PBEsol predicts that AgPAsI (110) in Pmm2, no. 25 (slab thickness = 8.2 Å) has an average nearest-neighbor distance of 2.440 Å, a height difference between the highest and lowest nuclei in the film of 6.479 Å and a closest atom–atom distance of 2.186 Å.
PBEsol predicts that a slab cut parallel to the (111) plane of iron (Fe) (about 12 Å thick, with manganese in place of the outermost iron) has an average nearest-neighbor distance of 2.352 Å, a thickness excluding van der Waals radii of 11.17 Å and a separation between a replacement atom and the closest atom in the rest of the thin film of 2.418 Å.
PBEsol predicts that cubic niobium carbide (001) (slab thickness = 6.7 Å) has an average nearest-neighbor distance of 2.151 Å, a height difference between the highest and lowest nuclei in the film of 4.582 Å and a closest atom–atom distance of 2.073 Å.
PBEsol predicts that the (11-20) surface of AuAsTe2 in P3m1 (7.0 Å film) has an average nearest-neighbor distance of 2.615 Å, a height difference between the highest and lowest nuclei in the film of 4.964 Å and a closest atom–atom distance of 2.595 Å.
PBE+D3(BJ) gives an isolated sheet of HfSTe in P3m1, no. 156 (3 ML) an average nearest-neighbor distance of 2.652 Å, a thickness excluding van der Waals radii of 15.75 Å and a mean layer spacing of 6.255 Å.
PBEsol gives the (0001) surface of Zr3C2 in R-3c (5.4 Å film) an average nearest-neighbor distance of 2.018 Å, a height difference between the highest and lowest nuclei in the film of 2.596 Å and a closest atom–atom distance of 1.481 Å.
PBE predicts that CoAuSi2 (110) in Pmc2_1, no. 26 (slab thickness = 9.0 Å) has an average nearest-neighbor distance of 2.312 Å, a height difference between the highest and lowest nuclei in the film of 8.086 Å and a closest atom–atom distance of 2.195 Å.
PBE+D3(BJ) gives an isolated sheet of antimony trisulfide (Sb2S3) in C2/m, no. 12 (2 ML) an average nearest-neighbor distance of 2.508 Å, a thickness excluding van der Waals radii of 15.63 Å and a mean layer spacing of 9.009 Å.